crystal  symmetry  theory  remark  Debye-averaged speed of sound [km s⁻¹]  maximum sound velocity over all directions [km s⁻¹]  lowest elastic wave velocity along any direction [km s⁻¹]  polycrystalline specific acoustic impedance ρv_L [MRayl]  Cahill's glass limit of the phonon thermal conductivity at 300 K [W/(m K)]
Hf4Ag2AlN2  P63/mmc  r2SCAN  metallic, and in good metals electrons carry most of the heat  2.90  4.80  2.50  53.1  0.79